DFT results

| compound | space group | functional | E_form [eV/atom] |
|---|---|---|---|
| K3Cu3As2 | R-3m | r2SCAN meta-GGA | -0.39 |